Calculated properties

MgAu2Sn (space group Fm-3m)
functional: HSE06
lowest ω_opt(Γ) (< 0 if imaginary): 57.16 1/cm

Sc4Pd3PtBi4 (space group P-43m), cell parameters taken from Gd4Pd3PtBi4
functional: PET-OMat-S (machine-learned potential)
lowest ω_opt(Γ) (< 0 if imaginary): 58.43 1/cm